First-principles data

HSE06 run on α-Al2O3 [R-3c], Cu on Al's site, charge 0, spin 1, about C3 symmetry, nucleus: Al with 6 O at 1.84 to 1.98 Å, 3.24 Å from the atom with the most spin, mean of 3 alike (remark: the isotropic part lacks core polarization) finished: smallest-magnitude principal component of A(²⁷Al) = -0.76 MHz, intermediate-magnitude principal value of the ²⁷Al hyperfine tensor = -2.01 MHz, largest-magnitude principal component of A(²⁷Al) = -2.37 MHz
HSE06 run on wurtzite AlN [No. 186], As(Al), charge -1, spin 1/2, about Cs symmetry, nucleus: Al with 4 N at 1.88 to 1.90 Å, 5.07 Å from the atom with the most spin, mean of 2 alike (remark: this charge is never the stable one; the isotropic part lacks core polarization) finished: smallest-magnitude principal component of A(²⁷Al) = 9.33 MHz, intermediate-magnitude principal value of the ²⁷Al hyperfine tensor = 9.39 MHz, largest-magnitude principal component of A(²⁷Al) = 11.7 MHz